Computed values

- Ga<sub>2</sub>AlAs<sub>3</sub> in Pm, No. 6, Te<sub>As</sub> (site 5 of 6), site fraction 1/12: PBE cell length a 7.143 Å, b lattice parameter 4.130 Å, c-axis lattice parameter 10.05 Å, mean dopant-site bond length (CN = 4) 2.724 Å, change in average atomic volume 3.621 %
- germanium, (111)-oriented surface, d<sub>slab</sub> = 16.6 Å, hydrogen termination: PBEsol (remark: doubtful: it includes the strain energy of another functional's geometry) excess energy per unit surface area vs. the bulk and free H<sub>2</sub> molecules 0.264 J/m²
- In6GaSb7 in R3m, neutral In-on-Sb antisite (site 5 of 7), 42-atom cell, from the pure elements: PET-OMat-S (machine-learned potential) formation enthalpy 1.22 eV
- W<sub>3</sub>Mo<sub>2</sub> in C2/m, No. 12, (100)-oriented surface, film thickness 6.4 Å: revPBE (remark: doubtful: it includes the strain energy of another functional's geometry) surface energy σ 3.35 J/m²
- WTe2 in Pmn21: PBE D(E) averaged from about 0.4 eV below to about 0.4 eV above E<sub>F</sub> 0.290 states/eV per atom
- LiScTe2 in R3m: PBEsol volume 32.5 Å^3/atom
- LaRu2P2 in I4/mmm, (101) surface, 3.8 Å film: PBE surface energy σ 1.50 J/m²
- In<sub>2</sub>GaAlP<sub>4</sub> in Cm, No. 8, (010)-oriented surface, film thickness 8.0 Å: HSE06@PBE calculated bandgap 2.40 eV; vs experiment: bulk Al0.25Ga0.25In0.5P (alloy, F-43m): band gap = 2.25 eV (disordered alloy, at direct-indirect crossover composition)
- layered Li<sub>2</sub>MnO<sub>3</sub>, Va<sub>Li</sub> (q = 0) (site 3 of 3), cell size N<sub>atoms</sub> = 36: LDA (remark: doubtful) total spin magnetic moment of the cell 0.287 μ_B, maximum local spin moment 2.454 μ_B
- monoclinic dicopper tin trisulfide: r2SCAN+rVV10 calculated bandgap 0.00 eV
- SnGe in F-43m: PBE ΔH<sub>f</sub> 0.02 eV/atom
- SnSSe in P3m1, No. 156, sheet, 1L nanosheet: optB88-vdW (remark: doubtful) VBM depth below vacuum 6.62 eV
- Ta2WMoP4 in No. 8, As at the P position (next to 2 Mo and 4 Ta), 12.5% As: PBE D(E) averaged from about 0.4 eV below to about 0.4 eV above E<sub>F</sub> 0.411 states/eV per atom
- PtNiGeSi in P4mm, No. 99, (110)-oriented surface, film thickness 9.5 Å: PBEsol average distance from each atom to its closest neighbor 2.349 Å, vertical distance between the film's topmost and bottommost nuclei 7.359 Å, shortest nearest-neighbor distance 2.271 Å
- Sr2HfZrO6 in I4/m: PBE theoretical density 6.391 g/cc, average distance from each atom to its closest neighbor 2.197 Å, cell length a 5.797 Å, c-axis lattice parameter 8.364 Å, Zr–neighbour distance averaged over the 6 closest atoms 2.105 Å, Hf–neighbour distance averaged over the 6 closest atoms 2.086 Å
- wulfenite (lead(II) molybdate) in I4<sub>1</sub>/a, No. 88, (001)-oriented surface, film thickness 6.0 Å: HSE06@PBE VBM depth below vacuum 7.88 eV
- C<sub>4</sub>Si in R-3m, No. 166, (10-11)-oriented surface, film thickness 4.8 Å: PBEsol electron work function 4.90 eV
- Ta<sub>2</sub>Mo<sub>8</sub>Ge<sub>3</sub>Si<sub>3</sub> in C2, No. 5: r2SCAN Ta–neighbour distance averaged over the 6 closest atoms 2.628 Å
- ZnGaAlO<sub>4</sub> in Imma, No. 74, Zn<sub>Al</sub> (q = 0), cell size N<sub>atoms</sub> = 28: r2SCAN total spin magnetic moment of the cell 1 μ_B, maximum local spin moment 0.130 μ_B
- Nb<sub>2</sub>AsP in Imm2, No. 44, (010)-oriented surface, film thickness 3.4 Å: PBE electron affinity (EA) 4.82 eV
- hafnium(IV) nitride in I-43d, No. 220, Va<sub>N</sub> (q = 0), cell size N<sub>atoms</sub> = 28: PBEsol (remark: doubtful) total spin magnetic moment of the cell 0.398 μ_B, maximum local spin moment 0.016 μ_B
- Sn<sub>2</sub>GeSSe<sub>5</sub>, Sb<sub>Sn</sub> (next to 2 S and 4 Se) in a sheet, site fraction 1/6: r2SCAN+rVV10 (remark: doubtful) total spin magnetic moment of the cell 1 μ_B
- RhCo in P-6m2, No. 187: PBE volume 12.9 Å^3/atom
- MgZnO2 in P3m1, Fe substituting for Zn (site 3 of 3), 1 in 9: PBEsol (remark: doubtful) ΔE<sub>sub</sub> 1.47 eV